Relaxed structures from a DFT study of Sb on Si's site next to interstitial C in Si (Fd-3m)

They can include metastable forms and reference structures, such as a clean host or a free molecule. Learned potentials proposed many of the starting structures, and made any amorphous part.

A periodic cell (CSbSi215, charge -1), relaxed in HSE06:
217
Lattice="16.3327 0 0 0 0 16.3327 0 -16.3327 0" pbc="T T T"
Si 0.671 -15.656 0.692
Si 6.137 -15.653 0.694
Si 11.545 -15.655 0.681
Si 3.406 -12.921 0.692
Si 8.88 -12.923 0.696
Si 14.277 -12.925 0.689
Si 0.676 -10.193 0.689
Si 6.14 -10.182 0.698
Si 11.568 -10.206 0.675
Si 3.406 -7.461 0.681
Si 8.848 -7.482 0.681
Si 14.289 -7.485 0.675
Si 0.673 -4.797 0.696
Si 6.126 -4.765 0.672
Si 11.566 -4.765 0.681
Si 3.404 -2.054 0.694
Si 14.265 -2.057 0.698
Si 8.848 -2.043 0.672
Si 4.77 -14.288 2.043
Si 10.217 -14.29 2.047
Si 15.641 -14.288 2.041
Si 2.038 -11.558 2.04
Si 7.505 -11.56 2.038
Si 12.919 -11.564 2.047
Si 4.773 -8.815 2.032
Si 10.209 -8.846 2.041
Si 15.647 -8.836 2.047
Si 2.041 -6.134 2.047
Si 7.486 -6.121 2.041
Si 12.929 -6.126 2.041
Si 4.77 -3.415 2.044
Si 10.204 -3.403 2.041
Si 15.643 -3.421 2.038
Si 2.038 -0.686 2.043
Si 7.498 -0.686 2.044
Si 12.899 -0.69 2.032
Si 3.403 -15.652 3.395
Si 8.87 -15.656 3.393
Si 14.258 -15.655 3.371
Si 0.675 -12.924 3.394
Si 6.142 -12.923 3.387
Si 11.557 -12.927 3.403
Si 3.406 -10.174 3.371
Si 8.854 -10.204 3.413
Si 14.284 -10.201 3.398
Si 0.678 -7.474 3.403
Si 6.129 -7.478 3.409
Si 11.57 -7.486 3.404
Si 3.407 -4.786 3.393
Si 8.844 -4.761 3.405
Si 14.287 -4.771 3.413
Si 0.674 -2.059 3.387
Si 6.137 -2.053 3.394
Si 11.562 -2.046 3.41
Si 2.039 -14.288 4.747
Si 7.518 -14.291 4.732
Si 12.907 -14.296 4.741
Si 15.644 -11.561 4.748
Si 4.778 -11.528 4.706
Si 2.046 -8.824 4.742
Si 2.041 -3.434 4.732
Si 4.772 -0.689 4.737
Si 15.611 -0.695 4.706
Si 10.209 -11.568 4.778
Si 7.491 -8.842 4.77
Si 12.929 -8.845 4.769
Si 4.768 -6.129 4.772
Si 10.207 -6.124 4.763
Si 15.651 -6.125 4.778
Si 7.487 -3.404 4.774
Si 12.925 -3.407 4.77
Si 10.212 -0.685 4.772
Si 0.618 -15.666 6.044
Si 3.417 -12.867 6.044
Si 6.178 -15.673 6.059
Si 11.573 -15.653 6.132
Si 8.842 -12.932 6.133
Si 14.258 -12.929 6.076
Si 0.68 -10.175 6.076
Si 6.122 -10.205 6.122
Si 11.575 -10.208 6.136
Si 3.404 -7.489 6.132
Si 8.85 -7.481 6.13
Si 14.291 -7.492 6.136
Si 0.683 -4.759 6.133
Si 6.121 -4.764 6.132
Si 11.565 -4.767 6.13
Si 3.424 -2.094 6.059
Si 8.848 -2.037 6.132
Si 14.288 -2.039 6.122
Si 4.844 -14.235 7.312
Si 1.986 -0.761 7.312
Si 15.61 -14.287 7.409
Si 2.037 -11.526 7.409
Si 10.206 -14.294 7.492
Si 7.469 -11.574 7.494
Si 12.943 -11.577 7.483
Si 4.759 -8.86 7.498
Si 15.661 -8.86 7.483
Si 10.21 -8.847 7.489
Si 2.044 -6.123 7.492
Si 7.488 -6.123 7.491
Si 12.931 -6.126 7.489
Si 4.779 -3.392 7.486
Si 10.206 -3.404 7.491
Si 15.657 -3.386 7.494
Si 7.476 -0.696 7.486
Si 12.943 -0.676 7.498
Si 3.121 -15.371 8.323
Si 0.799 -13.048 8.67
Si 8.838 -15.66 8.843
Si 14.315 -15.634 8.843
Si 6.091 -12.94 8.845
Si 11.576 -12.932 8.848
Si 3.385 -10.231 8.843
Si 8.843 -10.209 8.846
Si 0.683 -7.493 8.848
Si 6.125 -7.489 8.848
Si 3.411 -4.755 8.843
Si 14.292 -4.759 8.846
Si 0.691 -2.007 8.845
Si 11.573 -2.042 8.848
Si 14.373 -10.29 8.854
Si 11.599 -7.515 8.852
Si 8.853 -4.769 8.856
Si 6.082 -1.998 8.859
C 2.018 -14.268 9.161
Si 7.505 -14.262 10.196
Si 12.942 -14.292 10.208
Si 15.789 -11.706 10.169
Si 4.718 -11.604 10.229
Si 10.219 -11.559 10.204
Si 2.042 -8.859 10.208
Si 7.479 -8.855 10.215
Si 12.981 -8.897 10.191
Si 4.762 -6.123 10.206
Si 10.226 -6.143 10.201
Si 15.643 -6.136 10.204
Si 2.013 -3.421 10.196
Si 7.469 -3.385 10.174
Si 12.938 -3.396 10.215
Si 10.207 -0.678 10.206
Si 15.687 -0.635 10.229
Sb 4.363 -0.279 10.273
Si 2.406 -14.655 10.869
Si 11.574 -15.652 11.565
Si 8.858 -12.91 11.567
Si 14.324 -12.942 11.561
Si 0.693 -10.24 11.561
Si 6.106 -10.228 11.562
Si 11.586 -10.208 11.564
Si 3.402 -7.49 11.565
Si 8.85 -7.487 11.564
Si 14.292 -7.503 11.564
Si 0.661 -4.774 11.568
Si 6.128 -4.752 11.551
Si 11.571 -4.766 11.564
Si 8.835 -2.044 11.551
Si 14.311 -2.023 11.562
Si 6.183 -15.499 11.685
Si 3.25 -2.099 11.685
Si 0.596 -15.721 11.803
Si 3.471 -12.845 11.803
Si 10.21 -14.289 12.922
Si 7.488 -11.563 12.938
Si 12.951 -11.576 12.914
Si 15.659 -8.867 12.914
Si 4.762 -8.85 12.931
Si 10.218 -8.844 12.921
Si 2.039 -6.127 12.922
Si 7.486 -6.117 12.917
Si 12.928 -6.135 12.921
Si 4.766 -3.401 12.926
Si 10.2 -3.402 12.917
Si 15.646 -3.404 12.938
Si 7.484 -0.683 12.926
Si 12.933 -0.679 12.931
Si 15.589 -14.28 13.024
Si 2.03 -11.505 13.024
Si 4.824 -14.216 13.095
Si 1.967 -0.741 13.096
Si 3.405 -15.654 14.328
Si 14.249 -15.658 14.345
Si 8.847 -15.647 14.287
Si 0.671 -12.92 14.331
Si 11.579 -12.93 14.28
Si 3.409 -10.165 14.345
Si 8.856 -10.2 14.283
Si 14.294 -10.21 14.288
Si 0.681 -7.495 14.28
Si 6.129 -7.483 14.279
Si 11.569 -7.485 14.289
Si 3.398 -4.763 14.287
Si 8.846 -4.763 14.284
Si 14.283 -4.773 14.283
Si 6.115 -2.032 14.293
Si 11.566 -2.046 14.279
Si 6.193 -12.886 14.401
Si 0.637 -2.11 14.401
Si 10.217 -11.566 15.64
Si 7.493 -8.839 15.645
Si 12.931 -8.847 15.647
Si 4.767 -6.121 15.639
Si 10.207 -6.123 15.65
Si 15.65 -6.134 15.64
Si 7.485 -3.401 15.643
Si 12.922 -3.41 15.645
Si 10.204 -0.683 15.639
Si 2.04 -14.289 15.676
Si 7.529 -14.291 15.698
Si 12.901 -14.29 15.679
Si 15.642 -11.558 15.673
Si 4.774 -11.536 15.694
Si 2.04 -8.818 15.679
Si 2.042 -3.446 15.698
Si 4.765 -0.682 15.676
Si 15.62 -0.69 15.694

A periodic cell (CSbSi215, charge +1), relaxed in HSE06:
217
Lattice="16.3327 0 0 0 0 16.3327 0 -16.3327 0" pbc="T T T"
Si 0.67 -15.659 0.698
Si 6.141 -15.652 0.699
Si 11.553 -15.656 0.686
Si 3.41 -12.92 0.698
Si 8.872 -12.92 0.686
Si 14.278 -12.927 0.692
Si 0.677 -10.195 0.692
Si 6.142 -10.187 0.693
Si 11.568 -10.205 0.673
Si 3.407 -7.469 0.686
Si 8.85 -7.484 0.681
Si 14.288 -7.485 0.673
Si 0.67 -4.789 0.686
Si 6.127 -4.768 0.677
Si 11.567 -4.767 0.681
Si 3.402 -2.058 0.699
Si 14.27 -2.059 0.693
Si 8.851 -2.044 0.677
Si 4.772 -14.288 2.045
Si 10.209 -14.289 2.039
Si 15.641 -14.289 2.044
Si 2.039 -11.558 2.044
Si 7.506 -11.558 2.036
Si 12.917 -11.563 2.043
Si 4.773 -8.826 2.035
Si 10.21 -8.846 2.04
Si 15.646 -8.834 2.043
Si 2.04 -6.126 2.039
Si 7.488 -6.125 2.041
Si 12.929 -6.127 2.04
Si 4.769 -3.417 2.046
Si 10.208 -3.405 2.041
Si 15.641 -3.423 2.036
Si 2.039 -0.689 2.045
Si 7.5 -0.686 2.046
Si 12.909 -0.69 2.035
Si 3.401 -15.651 3.393
Si 8.865 -15.654 3.395
Si 14.265 -15.656 3.379
Si 0.674 -12.924 3.394
Si 6.143 -12.92 3.384
Si 11.55 -12.925 3.394
Si 3.407 -10.182 3.379
Si 8.855 -10.202 3.41
Si 14.281 -10.198 3.392
Si 0.675 -7.467 3.394
Si 6.131 -7.481 3.407
Si 11.569 -7.486 3.401
Si 3.404 -4.782 3.395
Si 8.848 -4.765 3.401
Si 14.285 -4.772 3.41
Si 0.67 -2.06 3.384
Si 6.134 -2.051 3.392
Si 11.564 -2.048 3.407
Si 2.038 -14.287 4.744
Si 7.515 -14.281 4.733
Si 12.898 -14.296 4.73
Si 15.641 -11.558 4.741
Si 4.781 -11.538 4.714
Si 2.046 -8.815 4.73
Si 2.031 -3.432 4.733
Si 4.769 -0.686 4.734
Si 15.621 -0.698 4.714
Si 10.209 -11.565 4.773
Si 7.491 -8.843 4.767
Si 12.928 -8.845 4.765
Si 4.763 -6.132 4.766
Si 10.208 -6.125 4.761
Si 15.648 -6.126 4.773
Si 7.488 -3.405 4.762
Si 12.926 -3.408 4.767
Si 10.215 -0.68 4.766
Si 0.631 -15.664 6.053
Si 6.159 -15.656 6.059
Si 11.572 -15.652 6.129
Si 3.414 -12.881 6.053
Si 8.846 -12.928 6.13
Si 14.242 -12.921 6.06
Si 0.671 -10.159 6.06
Si 6.125 -10.205 6.119
Si 11.574 -10.204 6.132
Si 3.402 -7.489 6.129
Si 8.852 -7.483 6.126
Si 14.287 -7.491 6.132
Si 0.679 -4.763 6.13
Si 6.132 -4.774 6.118
Si 11.566 -4.769 6.126
Si 3.406 -2.075 6.059
Si 8.857 -2.049 6.118
Si 14.288 -2.042 6.119
Si 15.579 -14.294 7.385
Si 4.834 -14.236 7.357
Si 2.044 -11.497 7.385
Si 1.987 -0.751 7.358
Si 10.212 -14.287 7.487
Si 7.48 -11.565 7.489
Si 12.938 -11.574 7.48
Si 4.763 -8.856 7.49
Si 15.657 -8.855 7.48
Si 10.21 -8.846 7.486
Si 2.037 -6.129 7.488
Si 7.487 -6.128 7.487
Si 12.929 -6.127 7.486
Si 4.74 -3.422 7.454
Si 10.211 -3.404 7.487
Si 15.649 -3.397 7.489
Si 7.505 -0.657 7.454
Si 12.939 -0.68 7.49
Si 3.141 -15.39 8.432
Si 0.753 -13.003 8.595
Si 14.3 -15.633 8.838
Si 6.11 -12.931 8.845
Si 11.578 -12.929 8.847
Si 14.362 -10.279 8.847
Si 3.383 -10.217 8.838
Si 8.848 -10.206 8.846
Si 0.679 -7.495 8.847
Si 6.126 -7.491 8.845
Si 11.59 -7.507 8.848
Si 8.847 -4.764 8.844
Si 14.289 -4.765 8.846
Si 6.155 -2.072 8.755
Si 0.682 -2.027 8.845
Si 11.574 -2.043 8.845
Si 8.853 -15.65 8.85
Si 3.401 -4.77 8.85
C 1.983 -14.232 9.112
Si 7.511 -14.256 10.199
Si 12.937 -14.292 10.208
Si 15.776 -11.693 10.171
Si 4.738 -11.582 10.206
Si 10.222 -11.559 10.203
Si 2.042 -8.854 10.209
Si 7.484 -8.851 10.209
Si 12.973 -8.89 10.193
Si 4.763 -6.132 10.206
Si 10.218 -6.135 10.204
Si 15.642 -6.139 10.203
Si 2.006 -3.428 10.199
Si 7.477 -3.394 10.212
Si 12.934 -3.401 10.209
Si 10.215 -0.68 10.206
Si 15.665 -0.655 10.206
Sb 4.597 -0.514 10.161
Si 2.044 -14.294 10.838
Si 11.573 -15.651 11.568
Si 8.866 -12.909 11.572
Si 14.323 -12.948 11.56
Si 0.699 -10.241 11.56
Si 6.115 -10.216 11.563
Si 11.588 -10.211 11.564
Si 3.401 -7.49 11.568
Si 8.851 -7.489 11.565
Si 14.294 -7.505 11.564
Si 0.66 -4.783 11.572
Si 6.12 -4.767 11.564
Si 11.572 -4.768 11.565
Si 8.85 -2.037 11.564
Si 14.299 -2.032 11.563
Si 6.208 -15.533 11.676
Si 3.284 -2.125 11.676
Si 0.575 -15.765 11.805
Si 3.516 -12.825 11.805
Si 10.214 -14.289 12.927
Si 7.491 -11.561 12.931
Si 12.953 -11.577 12.916
Si 15.66 -8.87 12.915
Si 4.766 -8.845 12.93
Si 10.22 -8.847 12.921
Si 2.039 -6.131 12.927
Si 7.492 -6.123 12.925
Si 12.93 -6.137 12.921
Si 10.206 -3.409 12.925
Si 15.644 -3.407 12.931
Si 12.928 -0.683 12.93
Si 15.591 -14.275 13.039
Si 2.025 -11.509 13.039
Si 4.773 -3.419 12.952
Si 7.503 -0.69 12.952
Si 4.821 -14.273 13.085
Si 2.023 -0.738 13.085
Si 14.245 -15.668 14.346
Si 8.86 -15.645 14.3
Si 0.674 -12.923 14.348
Si 11.581 -12.929 14.281
Si 3.419 -10.163 14.346
Si 8.856 -10.2 14.284
Si 14.294 -10.211 14.288
Si 0.679 -7.498 14.281
Si 6.131 -7.484 14.284
Si 11.57 -7.486 14.289
Si 3.395 -4.776 14.3
Si 8.849 -4.766 14.289
Si 14.283 -4.773 14.284
Si 6.123 -2.04 14.304
Si 11.567 -2.048 14.284
Si 3.413 -15.662 14.363
Si 6.183 -12.893 14.373
Si 0.643 -2.1 14.373
Si 10.218 -11.565 15.638
Si 7.495 -8.84 15.645
Si 12.931 -8.847 15.646
Si 4.769 -6.128 15.649
Si 15.648 -6.135 15.638
Si 12.923 -3.412 15.645
Si 10.211 -0.686 15.649
Si 2.039 -14.288 15.692
Si 7.519 -14.293 15.688
Si 12.904 -14.286 15.678
Si 15.638 -11.555 15.68
Si 4.774 -11.546 15.688
Si 2.037 -8.821 15.678
Si 10.21 -6.127 15.651
Si 2.043 -3.436 15.688
Si 7.491 -3.408 15.653
Si 4.779 -0.696 15.693
Si 15.629 -0.691 15.688
